Computed values

NbTaRu₂O₈ [Immm, #71] by DFT-r2SCAN -> density of states within about 0.4 eV of the Fermi energy 0.573 states/eV per atom
NbZr₃N₄ [I4/mmm, #139] by SCAN -> density of states within about 0.4 eV of the Fermi energy 0.393 states/eV per atom
ZnAl2 [P-3m1], Cd substituting for Al (next to 12 Al), 1 in 16 by PBE+D3 -> density of states within about 0.4 eV of the Fermi energy 0.372 states/eV per atom
TiWTe₃Se, two-dimensional (2D) nanosheet by DFT (LDA) -> density of states within about 0.4 eV of the Fermi energy 0.651 states/eV per atom